crystal  symmetry  system  functional  remark  result
amorphous In-Ga oxide (In:Ga = 1:5)  -  In atom (neighbours O at 2.11, 2.11, 2.13, 2.19, 2.21 and 2.46 Å; nearest metal Ga at 2.94 Å), defect-free, quenched sample 6  LAK ΔSCF on r²SCAN geometries  not checked against measurements; a learned potential made the glass  core-level In 3d binding-energy shift (relative to its element's mean in the defect-free film) -0.03 eV
a 6-atom Zn cluster on Ir(111)  -  unreacted with the surface  r²SCAN+rVV10  this method missed its lab check  energy of the heaped or upright form less the flat-lying form 0.91 eV
rutile tin dioxide  No. 136  pair made of Al on the Sn site and F on the O site (Al_Sn–F_O), charge +1, spin 1/2, about Cs symmetry, nucleus: O with 1 Al at 1.93 Å and 2 Sn at 2.09 to 2.11 Å, 2.66 Å from the atom with the most spin, mean of 2 alike  HSE06  -  principal ¹⁷O hyperfine value (smallest in size) 0.39 MHz; principal ¹⁷O hyperfine value (middle in size) 0.56 MHz; principal ¹⁷O hyperfine value (largest in size) -25.4 MHz; core-polarization part of the isotropic ¹⁷O hyperfine coupling 7.14 MHz
B-Nb2O5  C2/c  Pb on Nb's site, in the growth that favours it most, with chemical potentials relative to the elements of -2.11 eV for Pb and -7.36 eV for Nb  r²SCAN with HSE06 band edges  not checked against measurements  formation energy with Fermi level at valence band top (charge +1) 2.27 eV; formation energy with Fermi level at valence band top (charge -1) 4.73 eV; formation energy with Fermi level at valence band top (charge -2) 8.13 eV; formation energy with Fermi level at valence band top (charge -3) 11.10 eV; formation energy with Fermi level in mid gap 2.70 eV
wz-AlN:Sr,Si with 8.33% Sr and 8.33% Si as percentages of all cation sites  -  zero external stress, single Al40Sr4Si4N48 SQS cell, concerted ferroelectric switching via layered hexagonal geometry  r²SCAN+rVV10  not checked against measurements  switching barrier 320.8 meV per formula unit; energy of the reversed state relative to the start, with the dopants left in place 1.2 meV per formula unit; spontaneous polarization (half the charge switched along c) 131.5 μC/cm²
a-Ga-Zn-O (cation ratio Ga:Zn = 2:1)  -  O atom (bonded to 2 Ga; to 3 Ga without the defect; 2.61 Å from the defect) at interstitial H (charge +1; as a hydroxyl; nearest metals Ga at 2.4 Å, Ga at 2.4 Å, Ga at 2.6 Å, Ga at 2.9 Å and Ga at 2.9 Å)  r2SCAN  not checked against measurements; a learned potential made the glass; includes a lasting rearrangement of the glass; without the cell's charged background, about 0.2 eV higher per unit of positive charge; with the core hole its sign may differ  initial-state O 1s binding-energy shift (relative to its element's mean in the defect-free film) -0.75 eV; initial-state O 1s binding-energy shift (relative to the same atom without the defect) -0.96 eV
wz-AlN:Li,Ta with 8.33% Li and 8.33% Ta as percentages of all cation sites  -  0 GPa, one Al40Li4Ta4N48 quasirandom supercell, lowest of the unconstrained ferroelectric switching paths found, 48 formula units  r2SCAN  not checked against measurements  switching barrier 54.7 meV per formula unit
Cl transfer to the surface (MoOCl4* → MoOCl3* + Cl*) on the Si-terminated (112) slab of tetragonal MoSi2 with a preadsorbed I layer of 5.6 atoms nm⁻²  -  cell cross-section 1.24 nm^2  rev-vdW-DF2  this method missed its lab check on clean surfaces' barriers; the surface itself rearranges; the layer rearranges into a higher form than its reference, and a lower one may exist; the search may have missed a lower arrangement of the layer; any barrier to entering the layer is left out  energy of the transition state relative to the gas-phase reactant -1.08 eV
hydroxylated hexagonal La2O3(0001), with 10.0 OH per nm²  -  C atom (in C3H7AlO; bonded to 3 H and C; one of 2 alike) of the adsorbed product of the step O-H* + O-AlMe(OiPr)* → (O)2Al(OiPr)* + CH4 (earlier: AlMe2(OiPr) monomer binds at O-H and loses Me as CH4), coverage 0.83 per nm²  HSE06 ΔSCF on r²SCAN+rVV10 geometries  not checked against measurements; one of several forms of this termination; the surface is metastable, as it has a lower form; the product may have lower forms; a little less sure, as it converged slowly  core-level C 1s binding-energy shift (relative to C bonded to 3 H and C in gaseous AlMe2(OiPr)) -1.10 eV
gallium antimonide  -  Cl on the Sb site (Cl_Sb), charge state +2, free-carrier scattering neglected  r²SCAN + T-matrix and Boltzmann transport  this method missed its lab check on dopants that give free carriers; the defect's scattering is probably a little low; rough, as an atom is too loosely held to be harmonic  lattice thermal conductivity at 300 K (1e17 defects/cm³) 35.3 W/(m K); lattice thermal conductivity at 300 K (1e18 defects/cm³) 30.5 W/(m K); lattice thermal conductivity at 300 K (1e19 defects/cm³) 20.3 W/(m K); lattice thermal conductivity at 300 K (1e20 defects/cm³) 9.02 W/(m K); lattice thermal conductivity at 300 K (1e21 defects/cm³) 2.72 W/(m K)
OH-terminated anatase TiO2(001) (4.7 terminal OH nm⁻²)  -  O atom (bonded to H and O; donating an H bond to O) of intact adsorbed H2O2, adsorbed at an areal density of 0.78/nm²  r²SCAN ΔSCF on r²SCAN+rVV10 geometries  the real surface's full reconstruction is left out; less sure, as electrons probably drifted into a level that the hole pulls down  core-level O 1s binding energy (from the vacuum level of the adsorbate-free surface, calibrated to one measured line) 539.34 eV; core-level O 1s binding-energy shift (relative to the substrate's own line) 3.69 eV; final-state (screening) part of the O 1s shift (relative to the substrate's own line) 1.90 eV
InAlP2 (P-4m2) with S on 3.12% of the P sites (6.8×10²⁰ cm⁻³)  -  ordered alloy, periodic array of neutral dopants, at the undoped r2SCAN lattice, no spin-orbit coupling  TASK on r²SCAN geometries  not checked against measurements; the sampled k-points may miss some valleys  Fermi level above the conduction band edge (undoped host with as many electrons in jellium) 0.170 eV
(001)-oriented polar orthorhombic HfO2 (space group Pca2_1) between short-circuited (110)-oriented tungsten electrodes  -  8 cation planes thick, bcc W strained to fit the film, abrupt single-domain model, polarization counted from cubic fluorite, with 1/2 N added for each outermost cation at its top interface, polarized away from the top interface  TASK on r²SCAN+rVV10 geometries  the same calculation in HSE06 missed its lab check  electron barrier (interface that the polarization points away from) 2.48 eV; electron barrier (interface that the polarization points toward) 2.86 eV; hole barrier (interface that the polarization points away from) 3.38 eV; hole barrier (interface that the polarization points toward) 2.99 eV
the reaction cyclo[CH(SiH)CHCHCHCH]* → (Cp)* + SiH* on Co/Si-terminated CoSi2(110)  -  -  optB88-vdW//rev-vdW-DF2  not checked against measurements  reaction energy (each species adsorbed separately) -0.36 eV
Hf diffusion in bulk fcc Rh  -  -  r2SCAN  this method missed its lab check  activation energy including any defect formation 3.54 eV
Al(C2H5)3* → Al(C2H5)2* + C2H5* step on a mixed Al/Sc-terminated Al3Sc(111) slab carrying 2.5 co-adsorbed Cp per nm²  -  cell cross-section 2.03 nm^2  optB88-vdW//rev-vdW-DF2  the same calculation in rev-vdW-DF2 missed its lab check on clean surfaces' barriers; the surface itself rearranges  activation barrier from the adsorbed reactant 0.33 eV
gaseous Os(C10H14)(acac)2 (C10H14 has SMILES CC1=CCC2C=CCC1C2)  -  from the crystal with space group P21/c, 4 formula units per primitive cell, hypothetical packing copied from the Ru analogue  rev-vdW-DF2  -  dipole moment 2.47 D; mean Os-O bond length 2.088 Å; mean Os-C bond length 2.177 Å
cubic scandium oxide  No. 206  Sc monovacancy (V_Sc), 6-coordinate Sc site, mean Sc–O bond length 2.12 Å, spin-only moments 1 μB (charge 0) and 0 μB (charge -1)  HSE06  one charge is never the lowest (negative U); such barriers missed their lab check, and real ones can be far lower  classical capture barrier from the configuration-coordinate curves (electron capture at charge 0) 0.82 eV; Marcus capture barrier (electron capture at charge 0) 0.77 eV; Marcus capture barrier (hole capture at charge -1) 0.04 eV
wz-AlN:Sr,Hf with 12.5% Sr and 12.5% Hf as percentages of all cation sites  -  fully relaxed, single Al36Sr6Hf6N48 SQS, single domain  r2SCAN  the same calculation in r2SCAN+rVV10 missed its lab check  piezoelectric constant d33 7.6 pm/V; piezoelectric constant d31 -3.4 pm/V; piezoelectric constant d15 -3.9 pm/V; piezoelectric constant d33,f of a clamped film (along c) 4.88 pm/V
surface reaction N2H4(ads) → 2 NH2(ads) on Mo(110) with 2.3 preadsorbed acetylacetonate ligands per nm²  -  1.75 nm² cell, acac: acetylacetonate  RPBE//rev-vdW-DF2  the layer has a lower arrangement that the search missed  activation barrier from the adsorbed reactant 0.43 eV
GaF3(01-12) at its sixfold site  -  ligand transfer F* + TiCl4 → Cl* + TiFCl3, which hands Cl to a top Ga atom (originally bonded to 6 F), 2.01 nm² cell  r²SCAN+rVV10  the saddle covers only part of the step; the saddle may be that of another motion  zero-point correction to the activation barrier (from the adsorbed state) -0.03 eV; zero-point correction to the transition-state energy (relative to the separated reactants) 0.02 eV
Si–Sb bond breaking in the Sb-doped Si model cluster Si(OH)3–SbH2 by OH⁻ in water  -  microsolvated by 3 extra waters, 1 mol/L etchant, associative route  LC-ωPBE-D3(BJ)/SMD//B3LYP-D4  this method missed its lab check  Gibbs energy barrier at 25 °C (largest rise from the reactants or any minimum reached first) 54.4 kJ/mol; log10 of the Eyring rate per bond in s⁻¹ (25 °C, 1 mol/L of etchant) 3.3
beta-gallium oxide  No. 12  pair made of Ca on the Ga site and a Ga monovacancy (Ca_Ga–V_Ga), Ga sites: CN = 4 to O, d_avg = 1.84 Å, and CN = 4 to O, d_avg = 1.84 Å, M = 3 μB (q = +3), 4 μB (q = +2)  r2SCAN  it has rearranged away from the named sites; the same atoms are lower as another defect; the spin is unsure; one charge is never the lowest (negative U); one vibration describes it poorly; one charge would lose its carrier to a band; the host also self-traps holes; from an extrapolated curve; such barriers missed their lab check, and real ones can be far lower  Marcus capture barrier (hole capture at charge +2) 1.23 eV
HZO  No. 7  pair made of La on the Zr site and Sc on the Hf site (La_Zr–Sc_Hf), polar orthorhombic phase, Hf and Zr in alternate (001) planes, charge -1, spin 1/2, about C1 symmetry, nucleus: Zr with 7 O at 2.03 to 2.28 Å, 2.09 Å from the atom with the most spin  HSE06  this charge is never the stable one; the isotropic part is numerically unsure by about 3 MHz; the isotropic part lacks core polarization  principal ⁹¹Zr hyperfine value (smallest in size) 13.8 MHz; principal ⁹¹Zr hyperfine value (middle in size) 14.9 MHz; principal ⁹¹Zr hyperfine value (largest in size) 15.9 MHz
the aqueous oxidation of the Ge-Ge bond of GeH(OH)2-GeH3 (a cluster model of germanium) by H2O2 with NH3  -  3 further explicit waters, etchant at 1 mol/L, its parts already together, multistep oxidation  ωB97M-V/SMD//B3LYP-D4  this method missed its lab check  Gibbs energy of the reactant complex relative to the separated reactants (25 °C) 22.6 kJ/mol; Gibbs energy of the intermediate relative to the separated reactants (adduct, 25 °C) 42.7 kJ/mol; Gibbs energy of the second transition state relative to the separated reactants (Ge-O forms, Ge-Ge breaks, O-O breaks and H transfer, 25 °C) 109.5 kJ/mol; Gibbs energy of the product complex relative to the separated reactants (25 °C) -351.0 kJ/mol
Al3Ru2  No. 139  phosphorus trapped by the aluminum vacancy, most stable of the nonequivalent Al vacancy sites  r²SCAN+rVV10 on rescaled r²SCAN geometries  not checked against measurements  log10 of the vacancies per host atom needed to trap half of the P (100 °C) -83.9; log10 of the vacancies per host atom needed to trap half of the P (400 °C) -46.8; log10 of the vacancies per host atom needed to trap half of the P (800 °C) -29.7
non-crystalline In–Ga–Zn oxide with [In]:[Ga]:[Zn] = 2:1:3  -  O atom (bonded to 2 In and 2 Zn; 3.95 Å from the defect) at interstitial H (charge -1; as H on metal; nearest metals Zn at 1.6 Å, In at 1.9 Å, Zn at 2.4 Å, Zn at 2.5 Å and Ga at 2.9 Å)  HSE06 on r²SCAN geometries  such values missed their lab check; a learned potential made the glass; usually not the lowest form at this charge  quadrupole coupling C_Q of ¹⁷O -0.64 MHz
Si0.5Ge0.5(001)/SiO2 interface with Si0.5Ge0.5 pseudomorphically strained to Si  -  Si dangling bond (backed by two Si and one Ge, a centre of the Pb family) near the interface, 0.9 Å into the Si0.5Ge0.5 from interface 1, total charge 0, reaction: Si• + HCl → Si-Cl + H  r²SCAN+rVV10  one path at one site in one model; a route with other bond changes is lower; the released atom ends up bonded, not free; the products have a lower arrangement; not checked against measurements  reverse barrier 1.00 eV
gaseous YCl2(NMe3)  -  name: dichloro(trimethylamine)yttrium  ωB97M-V//ωB97X-D3(BJ)  not checked against measurements  adiabatic electron affinity 0.61 eV
freestanding (001)-oriented monoclinic HfO2 (P21/c) thin film with a thickness of 6 cation layers  -  p(2×1), clean surfaces, 1 Ca on Hf sites plus 1 O vacancy per 53 Å², dopants one cation layer below the surface  PBEsol on r²SCAN+rVV10 geometries  not checked against measurements; includes a lasting rearrangement of the host; includes a move of the O vacancy to the surface  solution energy (taking up rock-salt CaO and giving off monoclinic HfO2) 0.714 eV per Ca; change on doping in the vacuum-level step (face near the dopants minus far face) -0.25 eV
Si0.5Ge0.5(100) surface with OH on the Si atom and H on the Ge atom of every dimer, on alternating sides of the dimer row  -  etch step (*Ge)2(*GeH)Si(OH) + HBr(g) → (*Ge)(*GeH)SiBr(OH) + *GeH (HBr breaking the Si-Ge back bond), fourfold-coordinated Si, initially 1.66 Å from O and 2.39/2.39/2.46 Å from its Ge neighbors, 2.39 Å bond dissociates, 1.22 nm² simulation cell  RPBE//r²SCAN+rVV10  not checked against measurements; one random arrangement of the alloy  adsorption energy before reaction (negative if bound) -0.10 eV; reaction energy (from the separated reactants to the product) 0.38 eV; reaction energy (from the separated reactants to the product, at the best site found) 0.04 eV
α-cristobalite SiO2(101) surface with 4.9 single silanol groups/nm²  -  reaction O-WF5* + HCOOH → O-WF4(O2CH)* + HF (co-reactant's ligand exchange; following O-H* + WF6 → O-WF5* + HF; the grafted W is bonded to one O of the surface), slab area 1.63 nm² per cell  transition-state theory on RPBE//r²SCAN+rVV10  r2SCAN+rVV10 missed its lab check on barriers; a higher saddle may lie on the way  log10 of the rate constant of crossing the barrier in s⁻¹ (from the adsorbed state, 300 °C) 0.4; log10 of the rate constant of crossing the barrier in s⁻¹ (from the adsorbed state, 400 °C) 2.1